Simulation summary

When electrons in α-Ca(BH4)2 (Fddd) is calculated with r2SCAN with spin–orbit coupling, the Seebeck coefficient (1e+18 cm⁻³ doping, 600 K) is -539 μV K⁻¹, the Seebeck coefficient (1e+19 cm⁻³ doping, 600 K) is -342 μV K⁻¹, the Seebeck coefficient (1e+20 cm⁻³ doping, 600 K) is -159 μV K⁻¹ and the Seebeck coefficient (1e+21 cm⁻³ doping, 600 K) is -42 μV K⁻¹.
We ran r2SCAN with spin–orbit coupling on electrons in CaSc2Te4 (P2/m) (remark: The undoped crystal's own electrons and holes change the coefficient by 10 μV/K or more up to 10¹⁸ per cm³ at 300 K, up to 10¹⁹ at 600 K and up to 10²⁰ at 900 K, and the second set's often at heavier doping and lower temperature too. Those values hang on the gap, and on giving electrons and holes the same relaxation time. r2SCAN usually makes a gap too narrow. HSE06 gives these bands a gap of 0.54 eV) and found that its Seebeck coefficient (1e+18 cm⁻³ doping, 600 K) is -12 μV K⁻¹, its Seebeck coefficient (1e+19 cm⁻³ doping, 600 K) is -237 μV K⁻¹, its Seebeck coefficient (1e+20 cm⁻³ doping, 600 K) is -200 μV K⁻¹ and its Seebeck coefficient (1e+21 cm⁻³ doping, 600 K) is -77 μV K⁻¹.
When n-type carriers in BaBiBS<sub>4</sub> (C2/m, No. 12) is calculated with r2SCAN with spin–orbit coupling, the Seebeck coefficient (1e+18 cm⁻³ doping, 600 K) is -709 μV K⁻¹, the Seebeck coefficient (1e+19 cm⁻³ doping, 600 K) is -511 μV K⁻¹, the Seebeck coefficient (1e+20 cm⁻³ doping, 600 K) is -313 μV K⁻¹ and the Seebeck coefficient (1e+21 cm⁻³ doping, 600 K) is -121 μV K⁻¹.
When electrons in Zn2Ta2O7 (C2/m) is calculated with HSE06 with spin–orbit coupling, the Seebeck coefficient (1e+18 cm⁻³ doping, 600 K) is -632 μV K⁻¹, the Seebeck coefficient (1e+19 cm⁻³ doping, 600 K) is -435 μV K⁻¹, the Seebeck coefficient (1e+20 cm⁻³ doping, 600 K) is -242 μV K⁻¹ and the Seebeck coefficient (1e+21 cm⁻³ doping, 600 K) is -87 μV K⁻¹.
We ran HSE06 with spin–orbit coupling on n-type carriers in SrBi<sub>6</sub>V<sub>4</sub>O<sub>20</sub> (P-1, No. 2) (remark: The electrons are so heavy that they may hop rather than move in bands, which the calculation assumes) and found that its Seebeck coefficient (1e+18 cm⁻³ doping, 600 K) is -745 μV K⁻¹, its Seebeck coefficient (1e+19 cm⁻³ doping, 600 K) is -546 μV K⁻¹, its Seebeck coefficient (1e+20 cm⁻³ doping, 600 K) is -347 μV K⁻¹ and its Seebeck coefficient (1e+21 cm⁻³ doping, 600 K) is -144 μV K⁻¹.
We ran r2SCAN with spin–orbit coupling on holes in Na2ZnS2 (Ibam) and found that its Seebeck coefficient (1e+18 cm⁻³ doping, 600 K) is 736 μV K⁻¹, its Seebeck coefficient (1e+19 cm⁻³ doping, 600 K) is 538 μV K⁻¹, its Seebeck coefficient (1e+20 cm⁻³ doping, 600 K) is 342 μV K⁻¹ and its Seebeck coefficient (1e+21 cm⁻³ doping, 600 K) is 163 μV K⁻¹.
When holes in lithium aluminum nitride (Li<sub>3</sub>AlN<sub>2</sub>) (Ia-3, No. 206) is calculated with r2SCAN with spin–orbit coupling, the Seebeck coefficient (1e+18 cm⁻³ doping, 600 K) is 804 μV K⁻¹, the Seebeck coefficient (1e+19 cm⁻³ doping, 600 K) is 606 μV K⁻¹, the Seebeck coefficient (1e+20 cm⁻³ doping, 600 K) is 408 μV K⁻¹ and the Seebeck coefficient (1e+21 cm⁻³ doping, 600 K) is 209 μV K⁻¹.
When n-type carriers in barium holmium tantalate (Ba<sub>2</sub>HoTaO<sub>6</sub>) (I4/m, No. 87) is calculated with HSE06, the Seebeck coefficient (1e+18 cm⁻³ doping, 600 K) is -689 μV K⁻¹, the Seebeck coefficient (1e+19 cm⁻³ doping, 600 K) is -491 μV K⁻¹, the Seebeck coefficient (1e+20 cm⁻³ doping, 600 K) is -297 μV K⁻¹ and the Seebeck coefficient (1e+21 cm⁻³ doping, 600 K) is -125 μV K⁻¹.